First-principles data

We ran DFT-PBE on SrCaTiSnO6 in #82 (remark: doubtful: the cell and its end members may not have kept one structure) and found that its mixing enthalpy with respect to I-42m SrCaTi2O6 and I-42m SrCaSn2O6 is 5.338 meV/atom.